When Hf3SeS5 [P31m] is calculated with revPBE (remark: doubtful: it includes the strain energy of another functional's geometry), the ΔEf is -1.45 eV atom⁻¹.